DFT (r2SCAN) gives Hg3Tl (space group Pm-3m) (r2SCAN structure) a ρ₀λ figure of merit in the constant-mean-free-path approximation of 14.3 ×10⁻¹⁶ Ω m².